Task: estimate the HSE12s result for CdMgSe2 (space group Cmc21) (remark: doubtful).
Answer: m_h* (harmonic average over directions) 0.451 m0

Q: What does r²SCAN+rVV10 give for SnAgFrCl2F4 (space group No. 5) ((001) in-plane biaxial strain of +1.6%, no out-of-plane cell relaxation) (remark: doubtful)?
A: The m_h* (harmonic average over directions) is 6.287 m0.

Task: estimate the r2SCAN result for LaInS2 (space group R-3m) (+3% biaxial strain in the (0001) plane, other dimensions held).
Answer: m_h* (harmonic average over directions) 0.416 m0, strain energy 15.54 meV/atom and mean in-plane stress σ_∥ (positive = tensile) 2.782 GPa

Q: What does rSCAN give for elpasolite cesium sodium scandium chloride (+2% (001) biaxial strain) (remark: doubtful)?
A: The m_h* (harmonic average over directions) is 1.809 m0.

Task: estimate the PBEsol result for calcite-type indium orthoborate (space group No. 167).
Answer: m_h* (harmonic average over directions) 1.513 m0

Task: estimate the r2SCAN result for Al2Li2SiS6 (space group No. 9) (remark: doubtful).
Answer: m_h* (harmonic average over directions) 0.981 m0

Q: What does r²SCAN+D3(BJ) give for ordered BiSbSe1.5Te1.5 (space group No. 166) (R-3m chemical order, 20% hetero-pairs) (remark: doubtful: the gap is so narrow that the bands may be inverted)?
A: The m_h* (harmonic average over directions) is 0.257 m0.

Q: What does PBEsol give for HfHgN2 (space group No. 156)?
A: The m_h* (harmonic average over directions) is 0.216 m0.

Task: estimate the MS-PBEl result for PbNi2F6 (space group P-31m).
Answer: m_h* (harmonic average over directions) 2.237 m0 and highest spin magnetic moment among all atomic sites 1.752 Bohr magnetons

Task: estimate the vdW-DF3-opt1 result for C14H9I (space group No. 62) (remark: doubtful).
Answer: m_h* (harmonic average over directions) 2.706 m0

Q: What does r2SCAN give for ordered Cd0.6Mg0.4S0.2Se0.8 (space group No. 160)?
A: The m_h* (harmonic average over directions) is 0.427 m0.

Task: estimate the PBEsol result for PbZrO3 (lead zirconium oxide) (space group No. 11) (ε = +2.4% along [010], all other strain components zero) (remark: doubtful).
Answer: m_h* (harmonic average over directions) 1.087 m0

Task: estimate the TASK result for CuNb2O6 (copper niobate) (space group No. 12) (remark: not the ground state; doubtful).
Answer: m_h* (harmonic average over directions) 3.416 m0

Q: What does r2SCAN give for Sc3GaAl4N8 (space group Cm) (+1% biaxial strain in the (010) plane) (remark: doubtful)?
A: The m_h* (harmonic average over directions) is 1.258 m0.

Task: estimate the PBEsol result for GaBN2 (space group No. 115).
Answer: m_h* (harmonic average over directions) 0.539 m0, arithmetic mean of the Voigt and Reuss shear moduli 179.4 GPa, E_VRH 439.0 GPa, C11 529.8 GPa and C12 60.92 GPa

Q: What does r2SCAN give for Al3In2Sc2N7 (space group No. 8) (ε = -2.4% along [010], all other strain components zero)?
A: The m_h* (harmonic average over directions) is 1.122 m0, the strain energy is 7.351 meV/atom and the longitudinal stress in uniaxial tension (+) or compression (−) is -9.271 GPa.

Task: estimate the LDA result for PbO (lead monoxide) (space group No. 129).
Answer: m_h* (harmonic average over directions) 1.663 m0

Task: estimate the vdW-DF result for hexagonal strontium nickelate (3 GPa).
Answer: m_h* (harmonic average over directions) 3.590 m0

Task: estimate the vdW-DF3-opt2 result for CH4N2O (space group P21212) (at 0.5 GPa).
Answer: m_h* (harmonic average over directions) 3.491 m0

Q: What does r2SCAN give for RbAuH2S2 (space group Pm) (remark: doubtful)?
A: The m_h* (harmonic average over directions) is 1.901 m0.

Task: estimate the vdW-DF-cx result for C46H54Si2 (space group P-1) (at 2 GPa).
Answer: m_h* (harmonic average over directions) 2.113 m0

Q: What does r2SCAN give for Ho2CN2O2 (space group No. 164) (5 GPa)?
A: The m_h* (harmonic average over directions) is 2.319 m0 and the highest spin magnetic moment among all atomic sites is 3.902 Bohr magnetons.

Task: estimate the r²SCAN+D3(BJ) result for C4H10N2O2 (space group Pnma) (+0.8% biaxial strain in the (100) plane).
Answer: m_h* (harmonic average over directions) 3.204 m0

Task: estimate the PBEsol result for NaBaOH (space group P4/nmm) (remark: doubtful).
Answer: m_h* (harmonic average over directions) 1.367 m0

Q: What does PBEsol give for Mg2C3 (magnesium sesquicarbide) (space group No. 58) (-1% (001) biaxial strain) (remark: doubtful)?
A: The m_h* (harmonic average over directions) is 1.278 m0.

Q: What does rev-vdW-DF2 give for BClBrI (space group No. 11)?
A: The m_h* (harmonic average over directions) is 2.337 m0.

Q: What does r2SCAN give for IrKSe2 (space group No. 166) (using the KIrS2 cell parameters)?
A: The m_h* (harmonic average over directions) is 0.714 m0, the arithmetic mean of the Voigt and Reuss shear moduli is 46.11 GPa, the E_VRH is 122.0 GPa, the C11 is 224.6 GPa and the C12 is 91.21 GPa.

Task: estimate the PBEsol result for TiCa2O3F2 (space group No. 129) (using the Sr2TiO3F2 cell parameters).
Answer: m_h* (harmonic average over directions) 1.465 m0

Q: What does rVV10 give for C10H6Te2 (space group No. 2) (remark: doubtful: the cell isn't fully relaxed)?
A: The m_h* (harmonic average over directions) is 1.509 m0.

Q: What does PBEsol give for ScCsH2P2O8 (space group No. 14) (+4.5% uniaxial strain parallel to [100]) (remark: doubtful: two programs disagree under PBEsol)?
A: The m_h* (harmonic average over directions) is 3.695 m0.

Task: estimate the WC result for Cu2CdGeS4 (space group Aem2).
Answer: m_h* (harmonic average over directions) 0.278 m0

Q: What does HSE06 give for ScBiS3 (space group R3c) (-2% biaxial strain in the (0001) plane) (remark: doubtful: two programs disagree under PBEsol)?
A: The m_h* (harmonic average over directions) is 0.939 m0.